Calculated properties

Formula; Case; Method; Remark; Log10 of the prefactor of desorption of the gaseous product in s⁻¹ (250 °C)
amorphous SiO2 with 4.1 OH per nm²; "reaction O-H* + Ru(EtCp)2 → O-Ru(EtCp)* + EtCpH (Ru(EtCp)2 = bis(ethylcyclopentadienyl)ruthenium) at a full inhibitor layer of (3-aminopropyl)triethoxysilane (bound by APTES + H* → SiC7H18NO2* + C2H6O; 1.4 per nm²), less one molecule per cell,, 1.45 nm² cell, gas at 10 Pa"; transition-state theory on r2SCAN+rVV10; "not checked against measurements; one patch of a glass that a learned potential made; the slab has a lower form; with estimated vibrations"; 20.5